Calculated properties

crystal, space group, system, theory, remark, result
bcc barium metal, -, "neutral vacancy, in the barium-rich limit", r2SCAN, -, E_f (unrelaxed) 1.27 eV
trigonal Bi₂O₆Sr, "P3̄1m, trigonal", "neutral oxygen vacancy defect, in the oxygen-rich limit", r2SCAN, -, E_f (unrelaxed) 2.48 eV; change in total magnetic moment 0.0 μ_B
monoclinic O₈Ti₃Zn₂, "C2/m, monoclinic", "neutral oxygen vacancy defect, under O-rich conditions, 4i site with fractional coordinates 0.39, 0, 0.27", r2SCAN, -, E_f (unrelaxed) 6.06 eV
tetragonal Ag₂BaSn₂, "I4/mmm, tetragonal", "neutral tin vacancy defect, in the tin-rich limit", r2SCAN, -, E_f (unrelaxed) 1.74 eV; change in total magnetic moment 0.0 μ_B
rhombohedral Al₆Ca₁₀Ge₉, "R3̄m, rhombohedral", "neutral aluminum vacancy defect, 18h site at (0.07, 0.93, 0.64), Al-rich conditions", r2SCAN, -, E_f (unrelaxed) 1.47 eV
Zn2PN3, Cmc21, "neutral P vacancy, P-rich", r2SCAN, -, E_f (unrelaxed) 12.50 eV; change in total magnetic moment 1 μ_B
orthorhombic barium yttrium oxide, "Pnma, orthorhombic", "neutral barium vacancy defect, in the barium-rich limit", r2SCAN, -, E_f (unrelaxed) 9.57 eV
monoclinic GeS₇Sb₄, "P2₁/m, monoclinic", "neutral antimony vacancy defect, in the antimony-rich limit, 2e position at fractional coordinates 0.56, 0.25, 0.61", r²SCAN+rVV10, ends as S on Sb's site beside a vacancy of S, E_f (unrelaxed) 3.60 eV; change in total magnetic moment 1 μ_B
CsMn(SCN)3, P21/c, "neutral Cs vacancy, Cs-rich", r2SCAN, -, E_f (unrelaxed) 4.04 eV; change in total magnetic moment 1 μ_B
Ruddlesden-Popper strontium orthotitanate, "I4/mmm, tetragonal", "neutral titanium vacancy defect, in the titanium-rich limit", r2SCAN, -, E_f (unrelaxed) 16.74 eV; change in total magnetic moment 2 μ_B
monoclinic Ge₃S₂SeY₆, "C2/m, monoclinic", "neutral sulfur vacancy defect, in the sulfur-rich limit", r2SCAN, -, E_f (unrelaxed) 5.24 eV
rhombohedral Li₄NbO₁₂Ta₃, "R3, rhombohedral", "neutral lithium vacancy defect, under Li-rich growth conditions, 3a site at x = 0, y = 0, z = 0.25", r2SCAN, -, E_f (unrelaxed) 5.90 eV
orthorhombic Ag₂GeSSe₂, "Cmc2₁, orthorhombic", "neutral silver vacancy defect, in the silver-rich limit", r²SCAN+rVV10, -, E_f (unrelaxed) 0.85 eV
Co2C, Pnnm, "neutral C vacancy, C-rich", r2SCAN, -, E_f (unrelaxed) 0.63 eV; change in total magnetic moment 0.0 μ_B
YAg2, I4/mmm, "neutral Ag vacancy, Ag-rich", r2SCAN, -, E_f (unrelaxed) 1.27 eV; change in total magnetic moment 0.0 μ_B
monoclinic Mo₂S₂Sb, "P2₁/m, monoclinic", "neutral sulfur vacancy defect, in the sulfur-rich limit, 2e position at fractional coordinates 0.74, 0.25, 0.01", r2SCAN, -, E_f (unrelaxed) 3.43 eV; change in total magnetic moment 0.0 μ_B
rhombohedral ClHLu, "R3̄m, rhombohedral", "neutral chlorine vacancy defect, in the chlorine-rich limit", r²SCAN+rVV10, -, E_f (unrelaxed) 4.60 eV
zincblende beryllium selenide, "F4̄3m, cubic", "neutral beryllium vacancy defect, in the beryllium-rich limit", r2SCAN, -, E_f (unrelaxed) 4.07 eV; change in total magnetic moment 2 μ_B
γ-titanium aluminide, -, "neutral aluminum vacancy defect, in the aluminum-rich limit", r2SCAN, -, E_f (unrelaxed) 2.92 eV; change in total magnetic moment 0.0 μ_B
orthorhombic La₂O₅Ti, -, "neutral oxygen vacancy defect, 4c site (0.26, 0.25, 0.38), under O-rich conditions", r2SCAN, -, E_f (unrelaxed) 6.15 eV; change in total magnetic moment 0.0 μ_B
Pd3In, Pm-3m, "neutral Pd vacancy, Pd-rich", r2SCAN, -, E_f (unrelaxed) 1.21 eV; change in total magnetic moment 0.0 μ_B
Bi2GeS4, R-3m, "neutral Ge vacancy, Ge-rich", r²SCAN+rVV10, -, E_f (unrelaxed) 1.67 eV; change in total magnetic moment 0.0 μ_B
WC-type molybdenum mononitride, "P6̄m2, hexagonal", "neutral molybdenum vacancy defect, in the molybdenum-rich limit", r2SCAN, -, E_f (unrelaxed) -0.47 eV; change in total magnetic moment 0.0 μ_B
wurtz-stannite Ag₂CdS₄Si, -, "neutral sulfur vacancy defect, under S-rich growth conditions, 2a site at x = 0, y = 0.68, z = 0.31", r2SCAN, -, E_f (unrelaxed) 3.43 eV; change in total magnetic moment 0.0 μ_B
V2AlC MAX phase, P63/mmc, "neutral C vacancy, C-rich", r2SCAN, -, E_f (unrelaxed) 2.58 eV; change in total magnetic moment 0.0 μ_B
monoclinic CuF₂O₃W, "P2₁/m, monoclinic", "neutral tungsten vacancy defect, in the tungsten-rich limit", r2SCAN, -, E_f (unrelaxed) 19.16 eV; change in total magnetic moment 2 μ_B
orthorhombic AsS₄Sc₅, "Immm, orthorhombic", "neutral arsenic vacancy defect, in the arsenic-rich limit", r2SCAN, -, E_f (unrelaxed) 3.48 eV; change in total magnetic moment 0.0 μ_B
orthorhombic NiSiV, "Pnma, orthorhombic", "neutral nickel vacancy defect, in the nickel-rich limit", r2SCAN, -, E_f (unrelaxed) 2.48 eV; change in total magnetic moment 0.2 μ_B
hexagonal pentatitanium trisilicide, "P6₃/mcm, hexagonal", "neutral silicon vacancy defect, in the silicon-rich limit", r2SCAN, -, E_f (unrelaxed) 4.14 eV
orthorhombic NY₃Zn, "Pnma, orthorhombic", "neutral zinc vacancy defect, in the zinc-rich limit", r2SCAN, -, E_f (unrelaxed) 2.80 eV
tetragonal Al₂SSi, "I4̄2d, tetragonal", "neutral sulfur vacancy defect, in the sulfur-rich limit", r2SCAN, -, E_f (unrelaxed) 4.52 eV; change in total magnetic moment 0.0 μ_B
tetragonal Cu₄Nb₅Si₄, "I4/m, tetragonal", "neutral copper vacancy defect, in the copper-rich limit", r2SCAN, -, E_f (unrelaxed) 1.47 eV; change in total magnetic moment 0.0 μ_B